Simulation summary

compound	system	theory	remark	equilibrium charge state over the entire bandgap of amorphous InGa$_{3}$Zn$_{2}$O$_{8}$ [e]
near-interface In_Al in an a-Al$_{2}$O$_{3}$/a-InGa$_{3}$Zn$_{2}$O$_{8}$ stack	d = 1.4 Å from interface 1 into a-Al$_{2}$O$_{3}$, local coordination 4 × O	DFT-r2SCAN	one site in one model; shallow levels aren't counted	0.00